- Al<sub>3</sub>Fe<sub>2</sub>Ni<sub>3</sub> (Amm2, #38): PET-OMat-S (machine-learned potential) (remark: doubtful: the cell and its end members may not have kept one structure) energy of mixing from Fe5Al3 and Ni5Al3 in the Cmmm structure -9.924 meV/atom